Zr2Ni2Sn (P4/mbm) | r²SCAN (remark: not checked against measurements; the phonons aren't converged; the lattice has imaginary phonons at 295 K in one or more functionals) | (ρ₀λ)_a, constant mean free path: 36.0 ×10⁻¹⁶ Ω m² | c-axis ρ₀λ figure of merit in the constant-mean-free-path approximation: 8.04 ×10⁻¹⁶ Ω m² | product of bulk resistivity and electron mean free path, averaged over current directions, with constant mean free path: 16.7 ×10⁻¹⁶ Ω m²
Zr$_9$Pt$_{11}$ (I4/m), structure optimized with r2SCAN | r2SCAN + spin-orbit coupling | (ρ₀λ)_a, constant mean free path: 33.5 ×10⁻¹⁶ Ω m² | c-axis ρ₀λ figure of merit in the constant-mean-free-path approximation: 21.2 ×10⁻¹⁶ Ω m² | product of bulk resistivity and electron mean free path ρ$_{0λ}$ (constant λ, conductivity averaged over directions): 28.1 ×10⁻¹⁶ Ω m²